Calculated properties

| Formula | Symmetry | System | Method | Remark | Result |
|---|---|---|---|---|---|
| rhombohedral Sn2Te3 | R-3m, #166 | - | HSE06 | - | average DOS within approximately ±0.2 eV of the Fermi level 0.272 states/eV per atom |
| cubic Nb6GaSn | Pm-3, #200 | - | SCAN | - | average DOS within approximately ±0.2 eV of the Fermi level 1.479 states/eV per atom |
| triclinic CuClI | P-1, #2 | +0.75% uniaxial deformation along [100] | PBEsol+D3(BJ) | - | average DOS within approximately ±0.2 eV of the Fermi level 0.593 states/eV per atom |
| orthorhombic Hf2SnO | Fdd2, #43 | pressurized to 4 GPa | PBEsol | - | average DOS within approximately ±0.2 eV of the Fermi level 0.272 states/eV per atom |
| tetragonal CePtSi | I41md, #109 | pressurized to 3 GPa | OFR2 | - | average DOS within approximately ±0.2 eV of the Fermi level 1.556 states/eV per atom |
| orthorhombic SnS | Amm2, #38 | - | LDA | - | average DOS within approximately ±0.2 eV of the Fermi level 0.053 states/eV per atom |
| tetragonal CsKAl2Pb2 | P4mm, #99 | - | r2SCAN | doubtful: the k-mesh, or the interpolation on it, may be too coarse | average DOS within approximately ±0.2 eV of the Fermi level 0.156 states/eV per atom |
| tetragonal Mn2IrRh2PtAl2 | P-4m2, #115 | - | r2SCAN | - | average DOS within approximately ±0.2 eV of the Fermi level 0.161 states/eV per atom; spin polarisation of the electronic states near the Fermi level 51.62 %; shear modulus (VRH average) 106.2 GPa; Hill-averaged Young's modulus 272.4 GPa; C11 363.9 GPa; C12 109.2 GPa |
| orthorhombic Ta4Co3Ni | Amm2, #38 | - | vdW-DF-cx | - | average DOS within approximately ±0.2 eV of the Fermi level 0.884 states/eV per atom |
| tetragonal Cd3SeTe2 | I4/mmm, #139 | - | WC | - | average DOS within approximately ±0.2 eV of the Fermi level 0.371 states/eV per atom |
| Au4In | I4/m | - | HISS+SOC | - | average DOS within approximately ±0.2 eV of the Fermi level 0.235 states/eV per atom |
| monoclinic Cu2In3Au2 | C2/m, #12 | - | HSE06 | - | average DOS within approximately ±0.2 eV of the Fermi level 0.273 states/eV per atom |